Simulation summary

Q: What does DFT (r2SCAN) give for SnRh₁₂Ti₃ [P4/mmm, tetragonal]?
A: The mean Bader charge (Ti) is 1.57 e, the mean Bader charge (Rh) is -0.47 e and the mean Bader charge (Sn) is 0.88 e.

Task: estimate the DFT (r2SCAN) result for Zr2ON2 [I4/mmm].
Answer: mean Bader charge (Zr) 2.43 e, mean Bader charge (O) -1.31 e and mean Bader charge (N) -1.78 e

Q: What does DFT (r2SCAN) give for InAuPdSc [F4̄3m, cubic]?
A: The mean Bader charge (Sc) is 1.65 e, the mean Bader charge (Pd) is -0.90 e, the mean Bader charge (Au) is -1.20 e and the mean Bader charge (In) is 0.45 e.

Q: What does r2SCAN+rVV10 give for Cu₂AgLiBr₄ [I4̄2m, tetragonal]?
A: The mean Bader charge (Li) is 0.89 e, the mean Bader charge (Ag) is 0.47 e, the mean Bader charge (Cu) is 0.54 e and the mean Bader charge (Br) is -0.61 e.